Calculated properties

## triclinic BiN3S4Cl4 (P-1)
r²SCAN+rVV10 shifted to the HSE06 gap results
principal refractive index at 589 nm (11° from b): 1.90
index of refraction at 589 nm for light polarized 44° from the c-axis: 2.31
principal refractive index at 589 nm (41° from a): 2.48

## trigonal Cs3RbMn2Br8 (P-3m1)
r²SCAN+U+rVV10 shifted to the HSE06 gap results
real part of the refractive index at 589 nm with the electric field perpendicular to c: 1.69
refractive index at 589 nm for light polarized along c: 1.73